Simulation summary

Crystal, System, Functional, Remark, Principal ¹³⁹La hyperfine coupling of smallest magnitude [MHz], ¹³⁹La A-tensor principal component (intermediate in magnitude) [MHz], Principal ¹³⁹La hyperfine coupling of largest magnitude [MHz]
A-type La2O3, "N_O-Sr_La complex, charge +3, spin 1/2, on the O site with 4 La at a mean 2.39 Å, about C1 symmetry, nucleus: La with 6 O at 2.34 to 2.64 Å and 1 N at 3.29 Å, 3.29 Å from the atom with the most spin", DFT-HSE06, the isotropic part lacks core polarization, 5.20, 5.28, 10.7